- Ba2MgZnN (P4/mmm): HSE06 hybrid DFT DOS near EF (about ±0.4 eV) 0.569 states/eV per atom
- Y2Pt4PbGe (P-6m2), 2:2 superlattice: SCAN+rVV10 DOS near EF (about ±0.4 eV) 0.428 states/eV per atom
- MoWAl10 (P312), 1:1 superlattice: rSCAN DOS near EF (about ±0.4 eV) 0.175 states/eV per atom
- Mo4AlRuN2 (P-6m2), 2:2 superlattice: r2SCAN meta-GGA DOS near EF (about ±0.4 eV) 0.644 states/eV per atom
- HfZr6In (P-6m2): WC DOS near EF (about ±0.4 eV) 1.042 states/eV per atom
- MgIr2CoC (P4/mmm): HSE06 hybrid DFT DOS near EF (about ±0.4 eV) 0.225 states/eV per atom, spin polarization P close to the Fermi level -44.27 %
- LaAg2In2 (I4/mmm): LAK DOS near EF (about ±0.4 eV) 0.552 states/eV per atom
- Pd2Pt2NiCu3 (P4/mmm), 2:2 superlattice: DFT (PBEsol) DOS near EF (about ±0.4 eV) 0.997 states/eV per atom, spin polarization P close to the Fermi level -20.34 %, maximum site-projected spin moment 0.804 Bohr magnetons, magnetocrystalline anisotropy K per atom (K > 0 for an easy axis) -0.076 meV atom⁻¹, uniaxial magnetocrystalline anisotropy constant Ku (positive for easy axis) -0.929 MJ/m³, orbital moment of the most magnetic element 0.049 Bohr magnetons
- FeRuN4 (P21212), 2:2 superlattice: HSE06 hybrid DFT DOS near EF (about ±0.4 eV) 0.175 states/eV per atom
- Cr3Sn (Pm-3n): rVV10 DOS near EF (about ±0.4 eV) 0.989 states/eV per atom
- VB (Pnma): DFT (PBEsol) DOS near EF (about ±0.4 eV) 0.301 states/eV per atom
- MAX-phase Ti2GaN: SOGGA DOS near EF (about ±0.4 eV) 0.418 states/eV per atom